Computed values

[HSE06 on r2SCAN geometries] am-InGaZnO4, O atom (bonded to 1 In, 1 Ga and 1 Zn; 3.27 Å from the defect) at an O vacancy (charge 0; the missing O was bonded to 2 In, 1 Ga and 1 Zn; nearest metals In at 1.8 Å, Zn at 1.9 Å, Ga at 2.2 Å, In at 2.7 Å and Zn at 3.2 Å) (remark: such values missed their lab check; a learned potential made the glass): ¹⁷O quadrupole coupling constant (C_Q) = 4.44 MHz